DFT (PBEsol) run on CdSiPBi (I212121), -1.2% uniaxial strain along [010] finished: ΔE vs. the undeformed cell = 0.555 meV/atom, uniaxial stress σ (positive in tension) = -0.561 GPa
r2SCAN meta-GGA run on zincblende magnesium selenide, +0.8% (001) biaxial strain finished: ΔE vs. the undeformed cell = 0.478 meV/atom, average in-plane stress (tensile positive) = 0.371 GPa
optB88-vdW run on GaTaO4 (Cmmm), +3% uniaxial strain along [010], other dimensions held finished: ΔE vs. the undeformed cell = 7.148 meV/atom, uniaxial stress σ (positive in tension) = 6.783 GPa
DFT (PBEsol) run on Ge3SeTe2 (P3m1), +2.4% biaxial strain in the (0001) plane, other dimensions held finished: ΔE vs. the undeformed cell = 11.10 meV/atom, average in-plane stress (tensile positive) = 2.851 GPa
r2SCAN meta-GGA run on beryllium zinc telluride (BeZnTe₂) (No. 156), -0.75% (0001) biaxial strain finished: ΔE vs. the undeformed cell = 1.198 meV/atom, average in-plane stress (tensile positive) = -0.964 GPa
PET-OMat-S (machine-learned potential) run on MnGa intermetallic (No. 63), shear strain of +2.4% between the [100] and [010] directions finished: ΔE vs. the undeformed cell = -0.077 meV/atom, σ_shear = 0.010 GPa
DFT-LDA run on Sr₂TeBr₂ (No. 166), +2.25% axial strain along [0001] at fixed cross-section finished: ΔE vs. the undeformed cell = 0.900 meV/atom, uniaxial stress σ (positive in tension) = 0.418 GPa
DFT-LDA run on 2H-silicon carbide (No. 186), +2.4% uniaxial deformation along [11̄00] finished: ΔE vs. the undeformed cell = 8.698 meV/atom, uniaxial stress σ (positive in tension) = 11.43 GPa
PET-OMat-S (machine-learned potential) run on beta-Ge3N4 (P63/m), -2% biaxial strain in the (10-10) plane finished: ΔE vs. the undeformed cell = 10.80 meV/atom, average in-plane stress (tensile positive) = -6.952 GPa
MS1 run on ordered Mg₀.₅Zn₀.₅O (No. 65), -0.75% (001) biaxial strain finished: ΔE vs. the undeformed cell = 0.159 meV/atom, average in-plane stress (tensile positive) = -0.950 GPa
GFN1-xTB (tight binding) run on TiS3 (Cmcm), +1.5% biaxial strain in the (010) plane, other dimensions held (remark: doubtful: it relaxed to a cell whose proportions differ from the given one's by over 8%) finished: ΔE vs. the undeformed cell = 3.949 meV/atom, average in-plane stress (tensile positive) = 2.508 GPa
optPBE-vdW run on α-tin monosulfide, -1% uniaxial deformation along [001] finished: ΔE vs. the undeformed cell = 0.166 meV/atom, uniaxial stress σ (positive in tension) = -0.167 GPa
PET-OMat-S (machine-learned potential) run on SbRh₃ (No. 221), +2.4% biaxial strain in (001), no Poisson relaxation finished: ΔE vs. the undeformed cell = 22.81 meV/atom, average in-plane stress (tensile positive) = 9.454 GPa
GFN1-xTB (tight binding) run on Ga₂AlPAs₂ (No. 119), +0.8% (001) biaxial strain finished: ΔE vs. the undeformed cell = 0.812 meV/atom, average in-plane stress (tensile positive) = 0.686 GPa
MEAM (force field) run on Pd₄Ni intermetallic (No. 139), -1% uniaxial deformation along [110] finished: ΔE vs. the undeformed cell = 0.412 meV/atom, uniaxial stress σ (positive in tension) = -0.922 GPa
r2SCAN meta-GGA run on Mg2V2O7 (P-1), -3% biaxial strain in the (010) plane, other dimensions held finished: ΔE vs. the undeformed cell = 15.04 meV/atom, average in-plane stress (tensile positive) = -6.753 GPa
DFT-LDA run on InGaBAlP₄ (No. 6), -2.4% uniaxial deformation along [001] finished: ΔE vs. the undeformed cell = 5.177 meV/atom, uniaxial stress σ (positive in tension) = -3.650 GPa
PET-OMat-S (machine-learned potential) run on MgZnS2 (I-42d), +3% uniaxial strain along [110], other dimensions held finished: ΔE vs. the undeformed cell = 5.866 meV/atom, uniaxial stress σ (positive in tension) = 2.842 GPa
r2SCAN meta-GGA run on Na₂ZnSiS₂Se₂ (No. 42), -1.2% (010) biaxial strain finished: ΔE vs. the undeformed cell = 2.102 meV/atom, average in-plane stress (tensile positive) = -1.176 GPa
r2SCAN+rVV10 run on AlGaSb₂O₈ (No. 3), -1% (001) biaxial strain finished: ΔE vs. the undeformed cell = 2.642 meV/atom, average in-plane stress (tensile positive) = -4.219 GPa
PET-OMAD-S (machine-learned potential) run on GaAl₂NP₂ (No. 156), +1% biaxial strain in (0001), no Poisson relaxation finished: ΔE vs. the undeformed cell = 2.346 meV/atom, average in-plane stress (tensile positive) = 2.185 GPa
r2SCAN meta-GGA run on ordered InAs₀.₇₅Sb₀.₂₅ (No. 160), -0.5% (0001) biaxial strain finished: ΔE vs. the undeformed cell = 0.525 meV/atom, average in-plane stress (tensile positive) = -0.563 GPa
DFT (PBEsol) run on TlSbF4 (C2), -1% biaxial strain in the (001) plane (remark: doubtful: it relaxed to a cell whose proportions differ from the given one's by over 8%) finished: ΔE vs. the undeformed cell = 0.269 meV/atom, average in-plane stress (tensile positive) = -0.224 GPa
r2SCAN meta-GGA run on strontium zirconium oxide (Sr₆ZrO₈) (No. 225), +1.5% uniaxial deformation along [111] finished: ΔE vs. the undeformed cell = 1.737 meV/atom, uniaxial stress σ (positive in tension) = 2.146 GPa